Computed values

| Compound | Case | Theory | Remark | Vertical hole photoionization energy of the defect in charge state +2 [eV] |
|---|---|---|---|---|
| monoclinic Ga2O3 | Li–vacancy defect pair (Li_Ga–v_O), Ga site: 4-fold O coordination, mean distance 1.84 Å, O site: 3-fold Ga coordination, mean distance 1.91 Å, net moment 2 μB (q = +2) and 1 μB (q = +1) | hybrid DFT (HSE06) | the host also self-traps holes; such energies were too low in their lab check | 1.89 |